Computed values

Crystal & Symmetry & Case & Functional & Remark & Result \\
\hline
monoclinic HgSbP & #8 & uniaxially strained by +0.8% along [010] & r2SCAN+D3(BJ) & - & min. optical phonon freq. at Γ (imag. as negative) 26.29 cm⁻¹ \\
Ir3Au & R-3m & +1% biaxial strain in the (0001) plane & DFT (PBEsol) & - & min. optical phonon freq. at Γ (imag. as negative) 63.46 cm⁻¹ \\
tetragonal CaPdAl6 & #123 & under biaxial strain of -1.6% in the (001) plane & HISS & - & computed band-gap energy 0.0 eV \\
monoclinic Ga2In2As2PSb & #3 & - & SevenNet-l3i5 (machine-learned potential) & - & θ_D from elastic constants 248.0 K \\
orthorhombic TaNiPtZn & #22 & - & HSEsol & - & atomic volume 14 Å³/atom \\
hexagonal Ta3ZrC4 & #187 & - & WC & - & computed band-gap energy 0.0 eV \\
tetragonal Ti2NiH2 & #139 & - & HSE06 hybrid DFT & doubtful: it relaxed to a cell whose proportions differ from the given one's by over 8% & density of states within about 0.2 eV of the Fermi energy 0.436 states/eV per atom \\
cubic NbW2Mo & #225 & - & PET-MAD-S 1.6 (machine-learned potential) & without LO-TO splitting & top zone-centre optical mode 209 cm⁻¹ \\
fcc aluminium & - & uniaxially strained by -3.6% along [111] & PET-OMat-S (machine-learned potential) & - & strain energy per atom 5.671 meV/atom; uniaxial stress (tension positive) -3.078 GPa \\
tetragonal CrRh2Sn & #139 & - & rev-vdW-DF2+SOC & - & magnetic moment per atom 0.0 μB/atom \\
orthorhombic AlBN2 & #31 & under biaxial strain of +1% in the (100) plane & HSE06 hybrid DFT & - & computed band-gap energy 5.5 eV \\
AgB & P-3m1 & - & DFT (PBEsol) & - & formation energy 0.4 eV/atom \\
monoclinic KCP & #9 & - & r2SCAN meta-GGA & - & formation energy 0.4 eV/atom \\
tetragonal Cs2KRbCa4Sb4 & #107 & - & r2SCAN meta-GGA & - & atomic volume 42 Å³/atom \\
orthorhombic Mg2CdZnO4 & #38 & - & r2SCAN+rVV10 & - & computed direct band gap 1.796 eV \\
Nb6PdGa & Pm-3 & - & r2SCAN meta-GGA & - & formation energy -0.2 eV/atom \\